Simulation summary

According to PBEsol ΔSCF on HSE06 geometries, a Si atom (bonded to 1 H at 1.49 Å, 1 O at 1.62 Å and 2 Si at 2.30 to 2.32 Å; bonded to the added H; 2.6 Å into the Si from the interface) at a regular Si-Si bond with added 2 H (charge 0; 0.6 Å into the Si from the interface) in a stack of SiO₂/Si(001) stack (structure 3) (remark: atoms' shifts narrowly missed their lab check; one small model of the interface; atoms move off their sites; a lower structure may be missing; the frozen core made Si's shifts 12% too large in test molecules) has a Si 2p binding energy shift with respect to the same atom without the defect of 0.22 eV, an initial-state contribution to the Si 2p core-level shift relative to the same atom without the defect of 0.03 eV and a final-state term of ΔE_B(Si 2p) relative to the same atom in the defect-free model of 0.19 eV.